Computed values

Compound; System; Method; Remark; Bond dissociation energy (BDE) at 0 K [eV]
loss of CO from FeI(CO)4 to give FeI(CO)3 in the gas phase; -; B2GP-PLYP-D3(BJ)//ωB97X-D3(BJ); "not checked against measurements; a ground state's spin is unsure"; 1.40
loss of CF3 from C2F5COF to give CF2CFO in the gas phase; parent molecule: pentafluoropropionyl fluoride; PBE0-D3(BJ)//ωB97X-D3(BJ); not checked against measurements; 3.27
the gas-phase dissociation SiMeF → SiMe + F; -; ωB97M-V//ωB97X-D3(BJ); not checked against measurements; 6.39
vapor-phase elimination of atomic O from CoO2 to give CoO; -; CCSD(T)//ωB97X-D3(BJ); "not checked against measurements; a ground state's spin is unsure"; 3.28
loss of OH from FeO(OH)2 to give FeO(OH) in the gas phase; -; B2GP-PLYP-D3(BJ)//ωB97X-D3(BJ); "not checked against measurements; the double hybrid and the other functionals disagree; spin-contaminated; a ground state's spin is unsure"; 1.89
gas-phase dissociation Rh(Me-amd)(CO)2 → Rh(Me-amd)(CO) + CO; Me-amd: N,N'-dimethylacetamidinato; r2SCAN-D4//ωB97X-D3(BJ); not checked against measurements; 2.48
gas-phase dissociation SiMeBr2 → SiBr2 + CH3; -; CCSD(T)//ωB97X-D3(BJ); not checked against measurements; 2.02
the gas-phase dissociation MoCl2(NMe2) → MoCl2 + NMe2; -; CCSD(T)//ωB97X-D3(BJ); not checked against measurements; 3.52
vapor-phase elimination of atomic I from BFI to give BF; -; r2SCAN-D4//ωB97X-D3(BJ); not checked against measurements; 1.74
gas-phase dissociation InMe2(PH3) → InMe(PH3) + CH3; -; PBE0-D3(BJ)//ωB97X-D3(BJ); not checked against measurements; 1.22
gas-phase dissociation Zr(NMe2)2(OH)2 → Zr(NMe2)(OH)2 + NMe2; -; r2SCAN-D4//ωB97X-D3(BJ); not checked against measurements; 3.42
the gas-phase dissociation RuO(OH)2 → RuO(OH) + OH; -; ωB97M-V//ωB97X-D3(BJ); "not checked against measurements; a ground state's spin is unsure"; 3.27
loss of AsH3 from BH2(AsH3) to give BH2 in the gas phase; -; CCSD(T)//ωB97X-D3(BJ); "not checked against measurements; the neutral has a lower form"; 1.04
vapor-phase elimination of atomic Br from AsBr3 to give AsBr2; -; PBE0-D3(BJ)//ωB97X-D3(BJ); not checked against measurements; 2.57
vapor-phase elimination of atomic F from SiFClBr2 to give SiClBr2; -; B2GP-PLYP-D3(BJ)//ωB97X-D3(BJ); not checked against measurements; 6.38
vapor-phase elimination of atomic Cl from GeClBr2 to give GeBr2; -; B2GP-PLYP-D3(BJ)//ωB97X-D3(BJ); not checked against measurements; 2.01